At the transition-state theory on optB88-vdW//r2SCAN+rVV10 level, the reaction [C2H3O2]* + HfCl4 → Cl* + [C2H3O2]HfCl3* at a full inhibitor layer of acetic acid (bound by AcOH → C2H3O2* + ½ H2; 7.4 per nm²), less one molecule per cell, on bare W(110) slab (1.48 nm² cell, gas at 10 Pa) (remark: not checked against measurements; the product can fall back, so it assumes a further step that takes 1 s; with estimated vibrations) shows a log10 of the net turnover frequency in s⁻¹ at 150 °C, neglecting competing reactions of -21.1, a log10 of the net turnover frequency in s⁻¹ at 250 °C, neglecting competing reactions of -19.8 and a log10 of the net turnover frequency in s⁻¹ at 350 °C, neglecting competing reactions of -18.8.
At the a collision-limit estimate on CCSD(T)//PBE0-D3(BJ) with Lindemann falloff level, the gas-phase reaction Al(C2H5)2(dmap) → Al(CH3NCH2CH(CH3)O)(C2H5)2 + CH3 (dmap: 1-dimethylamino-2-propoxide) (remark: not checked against measurements) shows a log10 of the upper limit to the rate constant in s⁻¹ at 300 °C in 100 Pa of N<sub>2</sub> of -10.0.
According to HSE06 (relaxed in HSE06), F on O's site in amorphous In-Ga oxide (In:Ga = 2:1) (at an O site originally bonded to Ga at 1.87 Å, Ga at 1.92 Å, In at 2.24 Å, Fermi level at the conduction band minimum, against ½F2 and ½O2) (remark: a learned potential made the glass; not checked against measurements; one site in one model; may include the glass's own relaxation) has an energy required to form the defect in charge state +1 of -1.41 eV.
At the r2SCAN-D4//ωB97X-D3(BJ) level, gaseous SiHEt (name: ethylhydridosilicon) (remark: not checked against measurements) shows a vertical ionization energy of 8.25 eV, an adiabatic ionisation energy of 7.79 eV and an E(neutral) − E(anion) at the anion's equilibrium geometry of 1.09 eV.
At the transition-state theory on r2SCAN+rVV10 level, the reaction Ru(EtCp)2 → C14H17Ru* + H* (by C-H scission, on the surface's metal atoms; Ru(EtCp)2 = bis(ethylcyclopentadienyl)ruthenium) at a full inhibitor layer of butanal (bound by butanal → C4H7O* + ½ H2; 5.6 per nm²) on TiN (100), bare (1.78 nm² cell, gas at 10 Pa) (remark: not checked against measurements; a higher saddle may lie on the way; an unconfirmed saddle; with estimated vibrations) shows an Arrhenius activation energy at 250 °C, relative to the adsorbed state of 3.05 eV, a log10 A (s⁻¹), reaction from the adsorbed state, 250 °C of 13.5, a log10 k<sub>fwd</sub> (k<sub>fwd</sub> in s⁻¹, adsorbed reactant) at 250 °C of -15.9, a base-10 logarithm of the reverse rate coefficient in s⁻¹ at 250 °C of 10.6 and a log10 of the reactive sticking probability at 250 °C of -27.2.
According to optB88-vdW//r2SCAN+rVV10, the reaction butanal → C4H7O* + H* (as an enolate) on amorphous MoO<sub>3</sub>, OH coverage 4.1 nm⁻² (native MoOx model) (1.46 nm² cell) (remark: r2SCAN+rVV10 missed its lab check on barriers; one patch of a glass that a learned potential made) has a ΔE‡ (from the adsorbed state) of 1.36 eV and an apparent barrier (transition state vs. separated reactants) of 0.20 eV.
According to r2SCAN+rVV10, the reaction O-H* + Ru(EtCp)2 → O-Ru(EtCp)* + EtCpH (Ru(EtCp)2 = bis(ethylcyclopentadienyl)ruthenium) at a full inhibitor layer of (dimethylamino)trimethylsilane (bound by SiMe3(NMe2) + H* → SiC3H9* + C2H7N; 2.5 per nm²), less one molecule per cell, on α-cristobalite SiO2(101) with 4.9 single silanols per nm² (1.63 nm² cell) (remark: not checked against measurements; from a constrained structure, not a true saddle) has an apparent barrier (transition state vs. separated reactants) of 1.58 eV and a ΔE‡ (from the adsorbed state) of 2.43 eV.
At the LAK with a full core hole on r2SCAN geometries level, an O atom (neighbours Ga at 1.97 Å (which has 5 O), Zn at 2.11 Å (5 O), In at 2.16 Å (5 O), In at 2.33 Å (4 O); 3.54 Å from the defect) at an O vacancy (charge 0; the missing O was bonded to 2 In, 1 Ga and 1 Zn; nearest metals In at 1.9 Å, Zn at 2.0 Å, Ga at 2.0 Å, In at 2.1 Å and Zn at 3.3 Å) in amorphous InGaZnO4 (1 eV broadening, energy scale calibrated to ZnO's measured peak) (remark: not checked against measurements; a learned potential made the glass) shows an O K-edge absorption cross section at the 1st of 3 peaks of 1.24 Mb, a maximum cross-section σ<sub>max</sub> of O K-edge absorption peak 2 of 3 of 0.47 Mb and an O K-edge XANES intensity at the top of peak 3 of 3 (as a cross section) of 0.43 Mb.